{"formula": "Li2MgIr", "sg": "P-43m", "xc": "DFT (r2SCAN)", "ρ_calc [g/cc]": 6.58, "energy relative to competing phases [meV/atom]": 122, "cohesive energy (E_coh) [eV/atom]": 3.15, "total DOS at the Fermi energy [per eV per atom]": 0.32}
{"formula": "UMn2Ge2", "sg": "I4/mmm", "xc": "DFT (r2SCAN)", "ρ_calc [g/cc]": 8.97, "energy relative to competing phases [meV/atom]": -83, "cohesive energy (E_coh) [eV/atom]": 4.34, "total DOS at the Fermi energy [per eV per atom]": 0.67}
{"formula": "Ca₂HfO₄", "sg": "Pbam, no. 55", "xc": "DFT (r2SCAN)", "ρ_calc [g/cc]": 5.85, "energy relative to competing phases [meV/atom]": 3, "cohesive energy (E_coh) [eV/atom]": 6.67}
{"formula": "Ca2MnF6", "sg": "P42/mnm", "xc": "r²SCAN+U+rVV10", "ρ_calc [g/cc]": 3.12, "energy relative to competing phases [meV/atom]": 73}
{"formula": "TbSnGe", "sg": "Cmcm, no. 63", "xc": "r²SCAN+rVV10", "ρ_calc [g/cc]": 8.25, "energy relative to competing phases [meV/atom]": -8, "total DOS at the Fermi energy [per eV per atom]": 0.40}
{"formula": "Sc₂PtSi", "sg": "Amm2, no. 38", "xc": "DFT (r2SCAN)", "ρ_calc [g/cc]": 6.99, "energy relative to competing phases [meV/atom]": 12, "cohesive energy (E_coh) [eV/atom]": 5.69, "total DOS at the Fermi energy [per eV per atom]": 0.45}
{"formula": "Fe₅CoGa₆", "sg": "P2/m, no. 10", "xc": "DFT (r2SCAN)", "ρ_calc [g/cc]": 8.20, "energy relative to competing phases [meV/atom]": 64, "cohesive energy (E_coh) [eV/atom]": 3.84, "total DOS at the Fermi energy [per eV per atom]": 0.22}
{"formula": "Zr₁₈Se₃₅", "sg": "P3m1, no. 156", "case": "treated as non-magnetic", "xc": "DFT (r2SCAN)", "ρ_calc [g/cc]": 5.03, "cohesive energy (E_coh) [eV/atom]": 5.15, "total DOS at the Fermi energy [per eV per atom]": 0.348}